Simulation summary

rhombohedral FeVO3 (R-3, No. 148), start: HSE06; G0W0 from HSE06; band gap by G0W0 from HSE06 1.64 eV; least direct gap within one spin by G0W0 from HSE06 1.82 eV; splitting of the conduction edge between the spins by G0W0 from HSE06 1.94 eV; splitting of the valence edge between the spins by G0W0 from HSE06 2.02 eV
monoclinic Zn2CoMnO4 (Pm, No. 6), start: HSE06; G0W0 from HSE06; band gap by G0W0 from HSE06 1.84 eV; least direct gap within one spin by G0W0 from HSE06 2.04 eV; splitting of the conduction edge between the spins by G0W0 from HSE06 0.14 eV; splitting of the valence edge between the spins by G0W0 from HSE06 1.24 eV